Simulation summary

RPBE gives Mo diffusion along the coincidence interface between Rh (111) and the Al-terminated (0001) face of α-Al2O3 (matched at 3:1 surface cells, rotated by 30°, Al2O3 strained by -2.2% and -2.2%) (remark: the same calculation in r2SCAN missed its lab check; an idealized interface; the cell's two interfaces act on each other across the thin layer) an energy of substitutional Mo above the most favourable Mo configuration there of 0.00 eV and an energy of the Mo_Rh–v_Rh pair above the most favourable Mo configuration there of 0.68 eV.

RPBE gives Mo diffusion along the (11-21)[1-100] symmetric tilt grain boundary in hcp Ru (remark: the same calculation in r2SCAN missed its lab check) an energy of substitutional Mo above the most favourable Mo configuration there of 0.00 eV and an energy of the Mo_Ru–v_Ru pair above the most favourable Mo configuration there of 1.67 eV.